Compound & Symmetry & System & Method & Mean nearest-neighbour (NN) distance of manganese for a coordination number of 13 [Å] & Mean nearest-neighbour (NN) distance of iron for a coordination number of 13 [Å] \\
\hline
MnFeCo$_{2}$Ge$_{2}$ & P2$_{1}$/c & 2 + 2 superlattice & r2SCAN & 2.744 & 2.727 \\